* amorphous In-Ga-Zn oxide (In:Ga:Zn = 1:1:2), Ga atom (bonded to 5 O; 3.72 Å from the defect) at interstitial H (charge -1; as a hydroxyl; nearest metals Zn at 2.4 Å, Zn at 2.5 Å, Zn at 2.6 Å, Zn at 2.7 Å and In at 2.8 Å): LAK on r²SCAN geometries (remark: such values missed their lab check; a learned potential made the glass; it may ionize in a larger cell; metals trap two of the electrons, and in HSE06 such forms are almost never as stable as charge +1) quadrupole coupling C_Q of ⁷¹Ga -19.1 MHz